Calculated properties

- gas-phase dissociation InH3(OMe2)⁻ (in loosely held pieces) → InH2(OMe2)⁻ (as loosely held pieces) + H: ωB97M-V//ωB97X-D3(BJ) (remark: not checked against measurements) ΔE of dissociation at 0 K 2.19 eV
- dizirconium silicide (Zr2Si) [I4/mcm], off-stoichiometric, +0.2 at.% Si: RPBE + transition-state theory with r²SCAN vibrations (remark: the same calculation in r2SCAN missed its lab check on diffusion in compounds; a lower path may exist) activation energy for net-transport (non-tracer) diffusion of Si in the basal plane at 300 °C 3.54 eV, log10 D of Si (D in cm²/s, net transport, not tracer) at 100 °C, perpendicular to the c axis -49.5, log10 D of Si (D in cm²/s, net transport, not tracer) at 300 °C, perpendicular to the c axis -32.8, log10 D of Si (D in cm²/s, net transport, not tracer) at 400 °C, perpendicular to the c axis -28.2
- intermediate in the aqueous cleavage of the Zn-O bond of Zn(OH)(H2O)2-OIn(OH)2(H2O) (a cluster model of an oxide of In, Ga, Zn or Sn, such as IGZO or ITO) by HF with H3O⁺, 3 further explicit waters, etchant at 1 mol/L, its parts already together, a path on which the metal first binds the new group; at this point: with the bond whole and a new group other than water on the metal: ωB97M-V/SMD//B3LYP-D4 Zn(central)–O(leaving) Wiberg index 0.16, IAO partial charge of the central Zn 1.59 e, IAO charge q(O) of the leaving atom -0.98 e, Wiberg bond order of the new Zn–F bond 0.21
- pair of neutral H and Pb atoms in vacuum, vs. Ecm, classical scattering on the repulsive part of V(r), lowest state found: scalar-relativistic ωB97M-V (remark: not checked against measurements) diffusion cross section at 100 eV 1.30 Å², diffusion cross section at 300 eV 0.634 Å², diffusion cross section at 1000 eV 0.246 Å², diffusion cross section at 3000 eV 0.0897 Å²
- reactant complex (RC) for CH3CH2OH + Si(OCH3)(OSiH3)3 → CH3OH + Si(OSiH3)3(OCH2CH3) in the gas phase, singlet; second reactant: a molecular model of a methoxy group; surface modeled: silica: ωB97X-D3(BJ) entropy relative to the separated reactants at 298 K and 1 bar -189.7 J/(mol K), sum of Hirshfeld charges on the atoms of the first reactant 0.08 e
- H2 on Rh(111) in the presence of preadsorbed Cp (1.3 × 10¹⁴ cm⁻²), periodic surface cell of 1.57 square nanometres: RPBE//rev-vdW-DF2 (remark: the same calculation in rev-vdW-DF2 missed its lab check on clean surfaces; it may split as it lands) Ead (negative = bound) -0.13 eV
- gas-phase reaction WF6 + SiH(OSiH3)3 → WHF5 + SiF(OSiH3)3, second reactant: a molecular model of a hydride; surface modeled: silica: PBE0-D3(BJ)//ωB97X-D3(BJ) (remark: not checked against measurements) enthalpy change from reactants to products at 298 K 18.0 kJ/mol
- a-HfO2 slab with 6.7 surface OH per nm², reaction [C4H9O3P]H* + Hf(OtBu)4 → [C4H9O3P]Hf(OtBu)3* + tBuOH (Hf(OtBu)4 = tetrakis(tert-butoxo)hafnium) at a full inhibitor layer of butylphosphonic acid (bound by BuPO3H2 + OH* → PC4H10O3* + H2O; 3.3 per nm²), less one molecule per cell,, 10 Pa gas pressure, 1.19 nm² cell: transition-state theory on r²SCAN+rVV10 (remark: not checked against measurements; crowded by its periodic images; one patch of a glass that a learned potential made; with estimated vibrations) Arrhenius activation energy of the reaction from the adsorbed state at 250 °C 0.75 eV, base-10 logarithm of the Arrhenius A factor for reaction from the adsorbed precursor state in s⁻¹ at 250 °C 10.7, log k (base 10, k in s⁻¹) for the surface reaction from the adsorbed state at 250 °C 3.5
- zinc-blende aluminum arsenide [F-43m], zirconium replacing aluminum (Zr_Al), q = +1, defect density 1×10²⁰ cm⁻³, without phonon-carrier scattering: HSE06 (partly with r²SCAN force constants) + T-matrix and Boltzmann transport (remark: the same calculation in r2SCAN missed its lab check on dopants that give free carriers; the defect's scattering is probably a little low) lattice thermal conductivity κL at 300 K including only the force-constant perturbation of the defect 39.0 W/(m K)
- gaseous Mo(NtBu)Cl2, name: (tert-butylimido)dichloromolybdenum: ωB97M-V//ωB97X-D3(BJ) (remark: the singlet is spin-contaminated, so the true gap is probably about twice this) electronic energy of the singlet state with respect to the triplet state 0.25 eV
- amorphous In-Ga-Zn-O (In:Ga:Zn = 4:2:3), O atom (bonded to 1 In, 1 Ga and 2 Zn at 1.86 to 2.13 Å), defect-free, melt-quenched sample 6: r²SCAN with semicore states (remark: such values missed their lab check; a learned potential made the glass; the sign means little, as η is near 1) ¹⁷O quadrupole coupling constant (C_Q) 2.50 MHz
- amorphous In-Ga-Zn-O (In:Ga:Zn = 1:1:4), O atom (neighbours Zn at 1.93 Å (which has 4 O), Zn at 1.95 Å (4 O), Zn at 2.02 Å (4 O), Zn at 2.07 Å (4 O)), quench 2, defect-free, rearranged to lower energy, 1 eV broadening, energies calibrated to expt. ZnO peak: r²SCAN with a full core hole (remark: not checked against measurements; a learned potential made the glass) O K-edge σ_abs at peak 1 of 3 1.21 Mb, oxygen K-edge photoabsorption cross section at peak 2 of 3 1.00 Mb, σ_peak (O K-edge XAS, peak 3 of 3) 0.52 Mb
- ZrSiO4 [I41/amd], vacancy of O, charge -1, spin 1/2, about Cs symmetry, nucleus: O with 1 Si at 1.63 Å and 2 Zr at 2.14 to 2.26 Å, 3.98 Å from the atom with the most spin, mean of 2 alike: DD-PBE0 on HSE06 geometries (remark: the sign means little, as η is near 1) oxygen-17 quadrupole coupling constant (QCC) -2.70 MHz
- the gas-phase dissociative ionization e⁻ + GeH2Et → GeH2⁺ (as loosely held pieces) + C2H5 + 2 e⁻: B2GP-PLYP-D3(BJ)//ωB97X-D3(BJ) (remark: not checked against measurements) Eth (thermochemical, 0 K) 10.77 eV
- the reaction Al(C2H5)2* → Al(C2H5)* + C2H5* on Al/Co-terminated CoAl(110): r²SCAN+rVV10//rev-vdW-DF2 (remark: this method puts whole depositions too far uphill; the slab's lower magnetic state isn't used) ΔE_rxn (species adsorbed separately) -0.52 eV
- bare Cu(111) slab, C atom (in C3H9GeO3; bonded to 3 H and O; one of 3 alike) of reacted Ge(OMe)4 (split into C3H9GeO3 (on Cu) and CH3O (on Cu)), surface coverage 1.14 nm⁻²: PBEsol ΔSCF on r²SCAN+rVV10 geometries (remark: not checked against measurements; other products may be lower; the hole is probably overscreened in this small cell; a charge-transfer final state, so the main line may lie higher) core-level C 1s binding-energy shift (relative to C bonded to 3 H and O in gaseous Ge(OMe)4, after adding the adsorbate-free surface's work function) -0.84 eV